DFT results

Task: estimate the LAK on r²SCAN geometries result for an O atom (bonded to 1 In, 1 Ga and 1 Zn; 3.66 Å from the defect) at interstitial H (charge +1; as a hydroxyl; nearest metals Zn at 2.3 Å, In at 2.6 Å, Ga at 2.6 Å, Zn at 2.7 Å and In at 3.0 Å) in a-InGaZnO₄ cooled at a rate of 270 × 10¹² K/s (remark: such values missed their lab check; a learned potential made the glass).
Answer: ¹⁷O quadrupole coupling constant (C_Q) 5.02 MHz